Calculated properties

| Compound | Symmetry | Case | Functional | Remark | Result |
|---|---|---|---|---|---|
| Be2Zn2TeSe3 | Pm | - | DFT (PBEsol) | - | volume per atom 20.8 Å³ per atom |
| CuPbSeTe | Amm2 | - | r2SCAN+rVV10 | - | calculated E_gap 0.00 eV |
| MgLaAgAu | R3m | - | r2SCAN+SOC | - | volume per atom 23.6 Å³ per atom |
| Zn2InPN4 | Pmn21 | - | r2SCAN meta-GGA | doubtful | hole eff. mass (directional harmonic avg.) 0.988 mₑ |
| In2Al3PAs4 | I-4m2 | at p = 6 GPa | r2SCAN meta-GGA | - | static εr 11.0 |
| LiAgHgSiSe3Te | P1 | - | PET-OMat-S (machine-learned potential) | - | volume per atom 27.1 Å³ per atom |
| Mg3PBrI2 | Pm | - | DFT (PBEsol) | doubtful | hole eff. mass (directional harmonic avg.) 0.612 mₑ |
| NbInO2 | R-3m | using the VInO2 cell parameters | PBEsol+DMFT | - | largest lasting magnetic moment of any d shell in the paramagnetic regime 0.192 μB; largest instantaneous d-electron local moment 1.562 μB; quasiparticle mass renormalisation 1.168 |
| BaSr3O4 | Pm-3m | - | HSE06 hybrid DFT | - | calculated minimum direct energy gap 3.889 eV |
| Hf2ZrMoC4 | Pmmm | on the lattice of Ti2ZrMoC4 | PBEsol+DMFT | - | largest lasting magnetic moment of any d shell in the paramagnetic regime 0.113 μB; largest instantaneous d-electron local moment 1.720 μB; quasiparticle mass renormalisation 1.037 |
| MoTlOCl4 | C2 | +1.5% biaxial strain parallel to (100) | HSE06 hybrid DFT | - | largest local magnetic moment (spin contribution) 0.863 μB |
| AlScN2 | C2/m | +1.5% biaxial strain parallel to (100) | DFT (PBEsol) | - | volume per atom 10.1 Å³ per atom |
| HfV3C4 | Pmm2 | - | r2SCAN meta-GGA | - | density of states within about 0.2 eV of the Fermi energy 0.504 states/eV per atom |
| Mo3N | R-3c | using the Ti3N cell parameters | DFT (PBEsol) | - | phonon-limited in-plane resistivity ρab at room temperature 49.13 μΩ cm; phonon resistivity ρph parallel to c at room temperature 33.98 μΩ cm; λ 0.818; electron mean free path at room temperature 2.316 nm |
| YRh2Ga2C | Fmmm | - | WC | - | density of states within about 0.4 eV of the Fermi energy 0.606 states/eV per atom |
| CsRbAgSb | Ama2 | - | DFT (PBEsol) | - | hole eff. mass (directional harmonic avg.) 2.860 mₑ; G_VRH 6.43 GPa; modulus of elasticity (Hill average) 17.03 GPa; Poisson's ratio νH in the Hill approximation 0.325; longitudinal sound speed in the polycrystalline material 2.263 km s⁻¹ |